First-principles data

Task: estimate the PBE+D3(BJ) result for bismuth chloride (BiCl₄) in Cmmm.
Answer: density of states N(E) averaged over approximately EF ± 0.4 eV 0.202 states/eV per atom

Q: What does WC give for dicalcium nitride in R-3m?
A: The density of states N(E) averaged over approximately EF ± 0.4 eV is 0.304 states/eV per atom.